{"formula": "MgMn2NbO6", "sg": "P1", "xc": "PBEsol", "volume [Å3/atom]": 10.7}
{"formula": "Na₂NiCuAs₂", "sg": "P6̄m2", "xc": "PBEsol", "volume [Å3/atom]": 19.5}